{"formula": "TiNi₂Ag", "sg": "Fm-3m", "xc": "PBEsol", "lowest zone-center optical phonon frequency (negative if imaginary) [cm⁻¹]": 158.0}
{"formula": "NbW2Re", "sg": "P4mm", "xc": "PET-OMat-S (machine-learned potential)", "lowest zone-center optical phonon frequency (negative if imaginary) [cm⁻¹]": 121.1}
{"formula": "ZrCl", "case": "two-dimensional structure, +0.8% biaxial strain in its plane", "xc": "PBEsol", "lowest zone-center optical phonon frequency (negative if imaginary) [cm⁻¹]": 82.97}
{"formula": "HgBr", "sg": "I4/mmm", "xc": "PBEsol+D3(BJ)", "remark": "doubtful: it relaxed to a cell whose proportions differ from the given one's by over 8%", "lowest zone-center optical phonon frequency (negative if imaginary) [cm⁻¹]": 35.13}